## CsBaLaTe7 [No. 63]
DFT (r2SCAN) results
middle principal plasma frequency normalised by the highest: 0.99
solar absorptance of a flat surface: 37 %
−ε′/ε″ (1064 nm): 5.49
optical reflectivity at a wavelength of 1064 nm: 70 %
polarised reflectance contrast ΔR at 1064 nm: 75 points

## Na3Zr4Se7 [No. 146]
DFT (r2SCAN) results
middle principal plasma frequency normalised by the highest: 0.75
solar absorptance of a flat surface: 62 %
light transmittance τv of a layer of thickness 200 nm under daylight illumination: 4 %
−ε′/ε″ (555 nm): 0.00
optical reflectivity at a wavelength of 555 nm: 13 %
polarised reflectance contrast ΔR at 555 nm: 7 points